Calculated properties

Within rev-vdW-DF2, CH3C(O)O on the (0001) surface of cobalt is found to have a shortest interfacial O–Co bond, adsorbate O to surface Co of 1.96 Å, a length of the longest C-H bond within the adsorbed species of 1.10 Å, an internal C-C bond length of the adsorbate of 1.50 Å and a carbon–oxygen bond length in the adsorbate of 1.27 Å.
Co(CO)3(NO)(ads) on (Co,Si)-terminated CoSi(100) with Cl preadsorbed at 6.8 nm⁻² (supercell area of 1.17 nm²) was studied in rev-vdW-DF2 (remark: the surface itself rearranges; a bond is so stretched that an adsorbate may be little more than its pieces; the layer rearranges into a higher form than its reference, and a lower one may exist), where its shortest interfacial O–Co bond, adsorbate O to surface Co equals 1.99 Å, its length of the longest C-O bond within the adsorbed species equals 1.16 Å, its cobalt–carbon bond length in the adsorbate equals 1.76 Å, its cobalt–nitrogen bond length in the adsorbate equals 1.93 Å and its nitrogen–oxygen bond length in the adsorbate equals 1.56 Å.